1. pre-reaction complex of the gas-phase oxidative addition Ir(Me-amd)(CO) + HI → IrH(Me-amd)I(CO), singlet; Me-amd: N,N'-dimethylacetamidinate: r2SCAN-D4//ωB97X-D3(BJ) (remark: not checked against measurements) relative enthalpy at 298 K (vs. separated reactants) -115.1 kJ mol⁻¹